{"compound": "Cu2LuO4", "space_group": "C2/c", "method": "DFT-r2SCAN", "magnetization M [Bohr magnetons per atom]": 0.0}
{"compound": "Cu3LiMnTe4", "space_group": "P-43m", "method": "DFT-r2SCAN", "atomic volume [Å³/atom]": 25}